Computed values

1. orthorhombic LaHg2Ga3 (space group #63), (021) surface: r2SCAN work function φ 3.5 eV
2. tetragonal ordered Ta0.5Nb0.5 (space group #129), (110) surface: r2SCAN work function φ 4.7 eV
3. tetragonal Sr4PtBO3N (space group #129), (111) surface: r2SCAN+rVV10 work function φ 2.1 eV
4. ScNi4Si (space group P63/mmc), (11-24) surface, no spin: r2SCAN work function φ 4.3 eV
5. rhombohedral Zr2Fe3Pd (space group #166), (20-25) surface: r2SCAN work function φ 3.8 eV
6. tetragonal Ta2Co2AlGe (space group #115), (113) surface: r2SCAN work function φ 4.5 eV
7. FeSi-type PtAl, (210) surface: r2SCAN work function φ 4.9 eV
8. trigonal Hf2Au2N (space group #164), (0001) surface: r2SCAN work function φ 4.0 eV
9. trigonal CaZrSb2 (space group #164), (10-10) surface: r2SCAN work function φ 4.5 eV
10. triclinic Co5Ni2Pt5 (space group #2), (201) surface: r2SCAN work function φ 5.0 eV
11. IrSe2 (space group Pa-3), (100) surface: r2SCAN work function φ 5.0 eV
12. hexagonal SrCu2Al3 (space group #191), (11-20) surface: r2SCAN work function φ 3.9 eV
13. antiperovskite Sc3InN, (110) surface: r2SCAN work function φ 2.8 eV
14. AcRh2Si2 (space group P21/c), (001) surface: r2SCAN work function φ 2.7 eV
15. Cs3Sc8S12 (space group P2/m), (001) surface: r2SCAN+rVV10 work function φ 2.2 eV
16. B20 RhSi (space group P213), (210) surface: r2SCAN work function φ 4.9 eV